We ran r2SCAN+D4 on rock-salt muriate of potash and found that its εs is 4.6. When it is measured, the static permittivity is 4.68 (face-centered cubic, at 1 MHz). We ran PBEsol on CsLiPb2Cl6 (P4/mmm) (at 3 GPa) and found that its calculated direct gap Eg,dir is 2.011 eV. We ran PBEsol on Si8C3Ge5 (Cm, #8) ((001)-plane biaxial strain: -1.2%) and found that its mean atomic volume is 16.6 Å^3/atom. When Sn7Ge (P-43m) (-1.5% biaxial strain in the (110) plane) is calculated with GFN1-xTB (tight binding), the mean atomic volume is 32.1 Å^3/atom. We ran RPBE on Cd6S5Se (Cm, #8) ((001)-plane biaxial strain: +3%) and found that its mean atomic volume is 28.6 Å^3/atom. When SnGeSi (Imma, #74) is calculated with RPBE (remark: doubtful), the mean density of states in a window of roughly ±0.2 eV centred on EF is 0.069 states/eV per atom. We ran PBE on KLiSO (P3m1, #156) (remark: doubtful) and found that its directionally averaged hole effective mass (harmonic mean) is 2.083 m0. When HfNbSi2O8 (P2) (-1.2% uniaxial strain along [100]) is calculated with PBEsol (remark: doubtful: the average over energy may be far from the value at the Fermi level itself, and can even change the other way), the mean density of states in a window of roughly ±0.4 eV centred on EF is 0.308 states/eV per atom. We ran PBE on a sheet of MnI2 (+2% uniaxial strain along a shortest lattice vector) (remark: doubtful) and found that its electron band mass is 1.00 m0. We ran PBEsol on TaWCr2P4 (Amm2, #38) and found that its mean atomic volume is 13.4 Å^3/atom. We ran r2SCAN on carborundum (P63/mmc, #194) and found that its mean density of states in a window of roughly ±0.2 eV centred on EF is 0.074 states/eV per atom and its energy per atom referenced to the P63mc structure is 860.6 meV atom⁻¹. When Ga3AlAs4 (P3m1) (+2.4% uniaxial strain along [0001]) is calculated with GFN1-xTB (tight binding), the elastic strain energy is 4.349 meV atom⁻¹ and the longitudinal stress in uniaxial tension (+) or compression (−) is 2.445 GPa. When Sn4CdS3Te2 (R3m) is calculated with PBE, the electron band mass is 0.21 m0. When β-Sn3N4 (P63/m) is calculated with PET-MAD-S 1.6 (machine-learned potential), the G_Hill is 34.20 GPa, the Young's modulus (Voigt–Reuss–Hill average) is 93.42 GPa, the elastic stiffness c11 is 150.7 GPa, the elastic stiffness c12 is 104.6 GPa, the elastic stiffness c13 is 71.48 GPa and the elastic stiffness c33 is 257.9 GPa. Experiment gives Sn3N4 (γ, spinel, Fd-3m) a shear modulus of 64 GPa (nanoindentation). When Mg2Cd3Zn3O8 (P3m1, #156) (-2.4% uniaxial strain parallel to [0001]) is calculated with PBE0@PBE, the calculated band-gap energy is 2.39 eV. When Mg2CdZn3Te6 (P3m1, #156) is calculated with PBE (remark: doubtful: it includes the strain energy of another functional's geometry), the formation energy is -0.58 eV atom⁻¹. We ran PBEsol on Re3B (Cmcm, #63) (-2.4% uniaxial strain parallel to [100]) and found that its mean density of states in a window of roughly ±0.2 eV centred on EF is 0.539 states/eV per atom. We ran PBEsol+D3(BJ) on MgZn2Se3 (P3m1, #156) and found that its directionally averaged hole effective mass (harmonic mean) is 0.278 m0. When La2NiZnO6 (R-3, #148) (ε = +3% along [0001], all other strain components zero) is calculated with PBEsol (remark: without LO-TO splitting), the top zone-centre optical mode is 617 cm⁻¹. We ran HSE06@PBE on LuAlHfO5 (Amm2) (at 2 GPa) and found that its calculated direct gap Eg,dir is 5.679 eV. When HgZn3S4 (P3m1) (-2% biaxial strain in the (10-10) plane) is calculated with LDA, the calculated band-gap energy is 0.74 eV. When FeSi-type osmium monosilicide is calculated with MACE-MPA-0 (machine-learned potential) (remark: without LO-TO splitting), the top zone-centre optical mode is 447 cm⁻¹. We ran PBEsol on a 2D form of diantimony trisulfide (ΔL/L0 = +2% along the in-plane direction orthogonal to a shortest lattice vector, other dimensions clamped) and found that its electron affinity is 4.24 eV. We ran PET-OMAD-S (machine-learned potential) on YAl4N5 (I4/m) (remark: without LO-TO splitting) and found that its top zone-centre optical mode is 747 cm⁻¹.